DFT results

r²SCAN+SOC predicts that In2Al2N3As in Pm (-3% biaxial strain in the (001) plane, other dimensions held) has an average DOS within approximately ±0.2 eV of the Fermi level of 0.106 states/eV per atom, a strain energy of 27.24 meV/atom and an average in-plane stress (tensile positive) of -10.12 GPa.
LDA+SOC gives Ta2WMo3 in P4/mmm, #123 an average DOS within approximately ±0.2 eV of the Fermi level of 0.489 states/eV per atom.